DFT results

## clean (111) surface of platinum, one impact of a neutral 6.8 eV Xe atom, incident at 30° from the normal, on a line that passes 1.18 Å from Pt at the top and 1.58 Å from Pt at the top, slab at 0 K, depths below the host's highest atom, negative above it
r2SCAN molecular dynamics results
remark: one trajectory, not a mean
ΔE_pot(t = 1.3 fs): -0.07 eV
ΔE_pot(t = 24 fs): -0.11 eV
ΔE_pot(t = 44.4 fs): -0.04 eV
ΔE_pot(t = 65.1 fs): 0.46 eV
ΔE_pot(t = 88.1 fs): 3.05 eV
ΔE_pot(t = 93.9 fs): 3.50 eV

## monolayer of MoS2, with one top S in 16 missing, recoil ejection of S from the surface, kick along the outward normal to the S atom, which has 3 S-Mo bonds to the surface and is outermost, 1.40 nm² cell at 0 K, one trajectory after a recoil of 6.603 eV
r2SCAN molecular dynamics results
ΔE_pot(t = 8.73 fs): 1.40 eV
ΔE_pot(t = 19.5 fs): 3.55 eV
ΔE_pot(t = 34.84 fs): 5.26 eV
ΔE_pot(t = 54.41 fs): 5.73 eV
ΔE_pot(t = 84.14 fs): 6.04 eV

## Si(100)-(2×1):F with one F per dimer Si atom, one impact of a neutral 25 eV Ar atom, incident along the normal, on a line that passes 1.28 Å from F 1.5 Å above the top and 1.26 Å from Si at the top, slab at 0 K, depths below the host's highest atom, negative above it
r2SCAN molecular dynamics results
remark: one trajectory, not a mean
ΔE_pot(t = 245 fs): 14.85 eV
ΔE_pot(t = 410.5 fs): 11.23 eV

## (2×1)-reconstructed Si₀.₅Ge₀.₅(100) surface with one H bonded to each dimer atom and 0.8 HF per nm² added afterward, recoil ejection of H from the surface, kick along the outward normal to the H atom, which has 1 H-Ge bond to the surface and is outermost, 1.22 nm² cell at 0 K, one trajectory after a recoil of 3.333 eV
r2SCAN molecular dynamics results
ΔE_pot(t = 2.26 fs): 1.04 eV
ΔE_pot(t = 5.26 fs): 2.29 eV
ΔE_pot(t = 9.73 fs): 2.82 eV
ΔE_pot(t = 16.03 fs): 3.04 eV

## clean (100) surface of tungsten, one impact of a neutral 15 eV He atom, incident along the normal, on a line that passes 1.86 Å from W at the top and 1.99 Å from W at the top, slab at 0 K, depths below the host's highest atom, negative above it
r2SCAN molecular dynamics results
remark: one trajectory, not a mean
ΔE_pot(t = 58.9 fs): 2.38 eV
ΔE_pot(t = 101.2 fs): 2.23 eV

## initially bare TiN(100), then modified (added F: 16.8 per nm²), recoil ejection of F from the surface, kick along the outward normal to the F atom, which has 1 F-Ti bond to the surface and is outermost, 0.71 nm² cell at 0 K, one trajectory after a recoil of 6.123 eV
r2SCAN molecular dynamics results
remark: the fragment may still share charge with the slab where its flight was stopped
ΔE_pot(t = 7.14 fs): 1.45 eV
ΔE_pot(t = 15.72 fs): 3.01 eV
ΔE_pot(t = 24.42 fs): 3.92 eV
ΔE_pot(t = 36.8 fs): 4.41 eV
ΔE_pot(t = 50.74 fs): 4.45 eV

## rearranged form of amorphous SiO2 with F, one impact of a neutral 25 eV Ar atom, incident along the normal, on a line that passes 0.81 Å from F at the top and 1.47 Å from Si 1.3 Å below the top, slab at 0 K, depths below the host's highest atom, negative above it
r2SCAN molecular dynamics results
remark: the total energy wasn't well conserved; one trajectory, not a mean; a learned potential made the glass
ΔE_pot(t = 37.2 fs): 4.91 eV
ΔE_pot(t = 47.2 fs): 6.01 eV
ΔE_pot(t = 98.4 fs): 14.16 eV
ΔE_pot(t = 235.2 fs): 10.55 eV
ΔE_pot(t = 352 fs): 10.63 eV
ΔE_pot(t = 522.2 fs): 8.18 eV

## clean monoclinic HfO₂(-111) surface, one impact of a neutral 35 eV Ar atom, incident along the normal, on a line that passes 0.80 Å from O 1.2 Å below the top and 1.59 Å from Hf 1.2 Å below the top, slab at 0 K, depths below the host's highest atom, negative above it
r2SCAN molecular dynamics results
remark: one trajectory, not a mean
ΔE_pot(t = 1 fs): -0.03 eV
ΔE_pot(t = 6 fs): -0.05 eV
ΔE_pot(t = 11 fs): 0.11 eV
ΔE_pot(t = 16 fs): 1.39 eV
ΔE_pot(t = 21.3 fs): 7.31 eV
ΔE_pot(t = 29.2 fs): 16.72 eV